{"formula": "the gas-phase abstraction SnCl4 + GeH3 → SnCl3 + GeH3Cl", "xc": "ωB97X-D3(BJ)", "Sn-Cl distance (reacting bond in the first reactant) [Å]": 2.28, "Sn-Cl Mayer bond order (reacting bond in the first reactant)": 1.04, "Hirshfeld charge on the Sn in the first reactant [e]": 0.56}
{"formula": "transition state for the gas-phase ligand-exchange reaction SnCl4 + SiH(CH3)3 → SnHCl3 + SiCl(CH3)3", "case": "singlet path", "xc": "ωB97X-D3(BJ)", "Sn-Cl distance (breaking bond) [Å]": 2.51, "Sn-Cl Mayer bond order (breaking bond)": 0.60, "Si-H distance (breaking bond) [Å]": 1.76, "Si-H Mayer bond order (breaking bond)": 0.37, "Sn-H distance (forming bond) [Å]": 1.78, "Sn-H Mayer bond order (forming bond)": 0.53}
{"formula": "product complex for the gas-phase ligand-exchange reaction SnCl2 + GeH4 → SnHCl + GeH3Cl", "case": "singlet", "xc": "ωB97X-D3(BJ)", "Sn-Cl distance (bond that the reaction breaks) [Å]": 2.79, "Sn-Cl Mayer bond order (bond that the reaction breaks)": 0.30, "Ge-H distance (bond that the reaction breaks) [Å]": 3.51, "Ge-H Mayer bond order (bond that the reaction breaks)": 0.00, "Sn-H distance (bond that the reaction forms) [Å]": 1.77, "Sn-H Mayer bond order (bond that the reaction forms)": 0.94}